Simulation summary

Ir3Al5 [P2/m], on the lattice of Ag3Al5; HSE12s+SOC; calculated E_g 0.0 eV
LaFe2 [Fd-3m]; rVV10+U; calculated E_g 0.0 eV
CsGaTe2 [C2/c]; WC; calculated E_g 1.3 eV
Nb2IrPt5 [I4/mmm]; HSE12s; calculated E_g 0.0 eV